DFT results

At the DFT (PBEsol) level, the band of the antisymmetric C-H stretch of CH3 bonded to C (2 modes per cell) at the reacting site after the step O-SiMe3* + ZnEt2 → O-ZnEt* + SiMe3Et (earlier: SiMe3(NMe2) binds at O-H and loses NMe2 as HNMe2) on (101) surface of α-cristobalite SiO2 with 4.9 Q³ silanols/nm² (1.6 nm² surface cell) (remark: not checked against measurements; the product may have lower forms; rough, from few k-points) shows an IIR per cell (in-plane, x + y) of 16 km/mol.